wurtzite ZnS with Ca on 8.33% of the cation sites, stress-free, one quasi-random Zn44Ca4S48 cell
functional: HSE06 hybrid DFT
remark: not checked against measurements
static dielectric constant in the c-plane, strain-clamped: 8.15
ε$_{zz}$ (static, z ∥ c) at constant strain: 8.92
high-frequency dielectric constant perpendicular to the c axis: 4.94
high-frequency relative permittivity ε$_∞$ along c: 5.03

Pca2₁ HfO$_2$ with Sr on 6.25% and W on 6.25% of the cation sites, stress-free, one quasi-random Hf28Sr2W2O64 cell, single domain, axis 1 the long one and 3 along the polarization as counted from fluorite
functional: HSE06 hybrid DFT
remark: not checked against measurements
elastic stiffness constant C$_{11}$: 275 GPa
elastic stiffness constant C$_{22}$: 373 GPa
elastic stiffness constant C$_{33}$: 373 GPa
elastic stiffness constant C$_{23}$: 120 GPa
elastic stiffness constant C$_{13}$: 79 GPa
elastic stiffness constant C$_{12}$: 104 GPa